DFT results

MgZr₃N (space group Cmcm, no. 63), Nᵢ[0] center, 30-atom cell, from the pure elements | r2SCAN meta-GGA | formation enthalpy: -3.02 eV
Hg2SiTe4 (space group I-42m), neutral Si vacancy, 35-atom cell, from the pure elements | DFT (PBEsol) | formation enthalpy: 2.45 eV
Mg4Pt5Cu (space group P4/mmm), neutral Cu-on-Mg antisite (site 1 of 2), 40-atom cell, from the pure elements | DFT (PBEsol) | formation enthalpy: 1.36 eV
La₁₄InSn (space group P4/mmm, no. 123), v_{La}[0] center (site 5 of 5), 32-atom cell, from the pure elements | DFT (PBEsol) | formation enthalpy: 1.50 eV
Ni3InSnSe2 (space group R-3m), neutral Se interstitial, 28-atom cell, from the pure elements | r2SCAN meta-GGA | formation enthalpy: 2.74 eV
Sn4Si3Ge5 (space group P3m1), neutral Si-on-Sn antisite (site 4 of 4), 36-atom cell, from the pure elements | PET-OMat-S (machine-learned potential) | formation enthalpy: -0.03 eV
Mg₄Au₂In (space group R3̄m, no. 166), Mgᵢ[0] center, 28-atom cell, from the pure elements | PET-MAD-S 1.6 (machine-learned potential) | formation enthalpy: 0.29 eV
SiO2 (space group Im-3m), neutral O vacancy (site 1 of 2), 24-atom cell, Si-rich | rSCAN | formation enthalpy: 1.86 eV
Zr₃W₃N₄ (space group C2, no. 5), v_{W}[0] center (site 1 of 2), 30-atom cell, from the pure elements | PET-OMAD-S (machine-learned potential) | formation enthalpy: 1.03 eV
NiGaSn (space group F4̄3m, no. 216), Snᵢ[0] center, 24-atom cell, from the pure elements | DFT (PBEsol) | formation enthalpy: 2.72 eV
Y₆Te₃Se₂ (space group C2/m, no. 12), v_{Se}[0] center, 33-atom cell, from the pure elements | r2SCAN meta-GGA | formation enthalpy: 4.63 eV
Ba2BiTaO6 (space group R-3), neutral O vacancy, 40-atom cell, from the pure elements | r2SCAN meta-GGA (remark: doubtful) | formation enthalpy: 4.45 eV